- Sc2Ir5AlB2 (space group P4/mbm): DFT-r2SCAN heat of formation -1.00 eV per atom
- monoclinic ZrMo2Mn9 (space group Cm): DFT-r2SCAN heat of formation 0.12 eV per atom
- rhombohedral Li2CaPbBr6 (space group R3): r²SCAN+rVV10 heat of formation -1.68 eV per atom
- monoclinic Na2MgHfO4 (space group P2/m): DFT-r2SCAN heat of formation -2.84 eV per atom
- BaCa2Mg9 (space group R-3m): DFT-r2SCAN heat of formation -0.10 eV per atom
- Sc2Pt4Si3 (space group Cmce): DFT-r2SCAN heat of formation -1.08 eV per atom
- rhombohedral Na5Ce3Te8 (space group R-3m): r²SCAN+rVV10 heat of formation -1.35 eV per atom
- orthorhombic HoO(NO3) (space group Pcca): r²SCAN+rVV10 heat of formation -1.93 eV per atom
- rhombohedral Ba2PdZn (space group R3m): r²SCAN+rVV10 heat of formation -0.43 eV per atom
- tetragonal RbLiCdS2 (space group I-4m2): r²SCAN+rVV10 heat of formation -1.24 eV per atom
- rhombohedral Tl2PbHgBr6 (space group R3): r²SCAN+rVV10 heat of formation -0.81 eV per atom
- cubic Cs3BiSe3 (space group P2_13): r²SCAN+rVV10 heat of formation -1.15 eV per atom
- triclinic C22H20N6NiS4 (space group P-1): r²SCAN+rVV10 heat of formation 0.03 eV per atom
- tetragonal Pd7ZnP2Te2 (space group I4/mmm): DFT-r2SCAN heat of formation -0.42 eV per atom
- orthorhombic Li4Eu3Bi4 (space group Immm): r²SCAN+rVV10 heat of formation -0.90 eV per atom
- rhombohedral CaMg2Rh3O8 (space group R3m): DFT-r2SCAN heat of formation -1.83 eV per atom
- RbLi3Se2 (space group C2/m): DFT-r2SCAN heat of formation -1.37 eV per atom
- monoclinic NaNbOBr4 (space group C2): r²SCAN+rVV10 heat of formation -1.61 eV per atom
- monoclinic Fr2GeSe4 (space group C2/m): r²SCAN+rVV10 heat of formation -0.90 eV per atom
- cubic Sc6Zn2ON (space group Fm-3m): DFT-r2SCAN heat of formation -1.32 eV per atom
- TiCoPd2 (space group P4/mmm): DFT-r2SCAN heat of formation -0.42 eV per atom
- NbWCr4 (space group F-43m): DFT-r2SCAN heat of formation 0.22 eV per atom
- orthorhombic NaCoPaO4 (space group Imma): r²SCAN+U heat of formation -2.69 eV per atom
- monoclinic Ti2Rh2BiSb (space group Pm): DFT-r2SCAN heat of formation -0.77 eV per atom